Simulation summary

We ran GGA-PBEsol on orthorhombic Ti2NbN3 in Immm and found that its heat of formation is -1.72 eV per atom. We ran GGA-PBE on the (10-10) surface plane of NiAs-type NiBi in P63/mmc (film 7.2 angstroms in thickness) and found that its calculated energy band gap is 0.00 eV. In experiments on bulk NiBi (B8_1, P63/mmc), the band gap is 0 eV (a metal, no gap).